According to r²SCAN, oxygen vacancy in TiN(001)/m-HfO2(010)/TiN(001) stack with 3.7 extra O atoms per nm² (2.0 Å from the outermost atomic plane of the electrode at interface 2, coordinated by 2 Hf and 1 Ti, 9.4×10¹³ cm⁻²) (remark: one site in one model; the defect moves or rebonds away from this site; includes another atom's leaving its site) has an electron transfer to the electrode from the defect (QTAIM/Bader), number of electrons of 1.11 and a smallest titanium–hafnium distance spanning the vacancy of 3.31 Å.